DFT results

compound & space group & experiment & method & calculated lowest direct bandgap [eV] \\
\hline
NaYOS & Pmm2 & - & WC & 1.961 \\
SnO2 & P63mc & SnO2 (P42/mnm): band gap = 3.6 eV (n-type) & PBE+D3(BJ) & 1.640 \\